DFT results

| compound | symmetry | system | theory | electron affinity χ [eV] |
|---|---|---|---|---|
| Ba3Te4O11 | P-1 | (001) surface, ending in O (out of BaO3) over Te, BaO2 (out of BaO3) and O, from the bulk band edges | r2SCAN | 1.52 |